Mn₃Co₂Ni₇ (space group Pmmm), at 8 GPa
functional: PBEsol
mean density of states in a window of roughly ±0.4 eV centred on E_F: 1.268 states/eV per atom
spin polarisation near the Fermi level: 25.12 %
max. atomic spin moment m_s: 2.680 μ_B